Simulation summary

Task: estimate the r2SCAN+rVV10 result for a Cl atom (bonded to Si, and to Zr of the surface; one of 3 alike) of intact adsorbed Si2Cl6 on clean monoclinic ZrO$_2$($\bar{1}$11) surface (adsorbed at an areal density of 0.75/nm²) (remark: at best metastable, as a reacted form is lower).
Answer: bond length Cl-Si 2.18 Å, bond length Cl-Zr (to the surface) 2.70 Å and height above the adsorbate-free surface's top heavy atom 1.8 Å

Q: What does RPBE//rev-vdW-DF2 give for the reaction Rh(acac)(cod)* → Rh(CH3C(O)CHC(CH2)O)(cod)* + H* on Rh(111) precovered with 5.1 O per nm² (1.57 nm² cell, acac: acetylacetonate, cod: 1,5-cyclooctadiene) (remark: any barrier to entering the layer is left out)?
A: The energy of the transition state relative to the gas-phase reactant is 2.11 eV.

Task: estimate the r2SCAN+rVV10//rev-vdW-DF2 result for the reaction ZrBr$_4$(g) + 4 SiH$_4$(g) → ZrSi$_2$(s) + 2 SiBr$_2$(g) + 8 H$_2$(g) (remark: this method missed its lab check, putting depositions too far uphill).
Answer: electronic reaction energy 3.61 eV, reaction free energy with each gas at 1 bar (200 °C) 0.57 eV, reaction free energy with each gas at 1 bar (300 °C) 0.01 eV and reaction free energy with each gas at 1 bar (400 °C) -0.58 eV

Q: What does HSE06 give for a substitutional magnesium impurity at the indium site paired with a substitutional nitrogen impurity at the oxygen site ($\mathrm{Mg_{In}}$–$\mathrm{N_{O}}$) in bixbyite indium(III) oxide (charge +1, spin 1/2, on the In site with 6 O at a mean 2.19 Å, about C1 symmetry, nucleus: O with 1 N at 1.37 Å and 1 Mg at 2.12 Å, 1.37 Å from the atom with the most spin)?
A: The isotropic ¹⁷O hyperfine coupling a is -25.1 MHz, the axial ¹⁷O hyperfine coupling b (A∥ = a + 2b) is -41.9 MHz, the quadrupole coupling eQVzz/h of ¹⁷O is -11.3 MHz, the field-gradient asymmetry η is 0.64, the net spin on the atom (in its Voronoi cell) is 0.233 electrons and the net s spin on the atom (in its PAW sphere) is 0.004 electrons.